Simulation summary

compound  symmetry  functional  net moment [μB/atom]
In10CdCs8  P4/nnc  r2SCAN meta-GGA  0.00
lead perrhenate  P-3  r2SCAN meta-GGA  0.00